Computed values

Compound & Symmetry & Method & Transport spin polarisation [%] \\
\hline
Ac3N3Br & R-3 & r2SCAN+rVV10 & -4 \\